Me2S adsorbed on α-cristobalite SiO2(101) with 4.9 single silanols per nm², undissociated, 0.61 molecules/nm² by RPBE-D3//r2SCAN+rVV10 (remark: the same calculation in r2SCAN+rVV10 missed its lab check) => adsorbate binding energy Eb (more negative = stronger binding) -0.60 eV